DFT results

r2SCAN run on LaNdRh4Pt6 [Immm] (remark: doubtful) finished: energy of mixing from LaRh2Pt3 and NdRh2Pt3 in the Cmmm structure = 0.859 meV/atom